Calculated properties

## Ge₅SnSTeSe₄ (Cm)
DFT-PBEsol results
density: 5.770 g/cm^3
average nearest-neighbor distance ⟨dNN⟩: 2.668 angstrom
lattice parameter along the a axis: 17.59 angstrom
cell length b: 3.976 angstrom
c lattice constant: 8.131 angstrom
β (conventional cell): 104.3 °

## MgSn₂Pb₃S₆ (C2/m)
PET-OMAD-S (machine-learned potential) results
enthalpy of formation: -0.65 eV/atom

## SrBr₂ (R3̄m)
r²SCAN0 results
calculated direct gap Eg,dir: 6.503 eV

## Mg4PbSiO8 (P3m1)
DFT (r2SCAN) results
directional harmonic mean hole mass ⟨1/mh*⟩⁻¹: 5.758 mₑ
median optical transition energy: 9.593 eV

## Sc₂NAs (R3̄m)
MACE-MPA-0 (machine-learned potential) results
Voigt–Reuss–Hill shear modulus: 60.15 GPa
Hill Young's modulus EH: 156.1 GPa
elastic tensor component C11: 186.9 GPa
elastic tensor component C12: 87.06 GPa
elastic tensor component C13: 100.7 GPa
elastic tensor component C33: 208.2 GPa

## NbI5 (P-1), at 8 GPa
r²SCAN+D3(BJ) results
calculated direct gap Eg,dir: 0.422 eV

## SnAg₂MgSe₄ (I4̄2m)
TPSSh results
calculated direct gap Eg,dir: 0.880 eV

## CS₂ (P4₂/mnm), at 2 GPa
rVV10 results
cell volume per atom: 22.0 Å3/atom

## Cu3P2O8 (P-1)
hybrid DFT (HSE06) results
remark: not the ground state
enthalpy of formation: -1.65 eV/atom
expt.: formation enthalpy -2231.4 kJ/mol (298 K)

## C₇H₉NO₆S (P1̄), at 1.5 GPa
rev-vdW-DF2 results
calculated direct gap Eg,dir: 3.145 eV

## MoHfCN (R3m)
AM05 results
cell volume per atom: 10.8 Å3/atom

## SmFe2C2 (I4/mmm)
MACE-MPA-0 (machine-learned potential) results
cell volume per atom: 11.7 Å3/atom

## VSnF₅ (Immm), alternating spin-up and spin-down (110) planes
DFT (r2SCAN) results
highest spin moment of any atom: 1.623 Bohr magnetons

## SnAl₂Mn (P6₃/mmc)
DFT (r2SCAN) results
DOS near EF (about ±0.2 eV): 0.661 states/eV per atom

## Au₃Ti (Pm3̄m)
hybrid DFT (HSE06) results
enthalpy of formation: -0.14 eV/atom

## V₂Bi₃ScO₉ (C2/m)
DFT-PBEsol results
⟨d⟩ from the V site to its 6 NNs: 1.951 angstrom